Simulation summary

[DFT-LDA] Zr2Br7Cl [P1]: enthalpy of mixing ΔH_mix from the P2/c end members ZrCl4 and ZrBr4 = 1.071 meV atom⁻¹